Computed values

crystal  system  theory  remark  log K for binding at 25 °C
ligand-exchange equilibrium [Ga(H2O)6]³⁺ + C9H6NO⁻ ⇄ [Ga(C9H6NO)(H2O)4]²⁺ + 2 H2O in aqueous medium  ligand, in any protonation state: 8-hydroxyquinolinate  ωB97M-V/C-PCM//B3LYP-D4 with no outer waters  the same calculation in ωB97M-V/SMD missed its lab check  37.5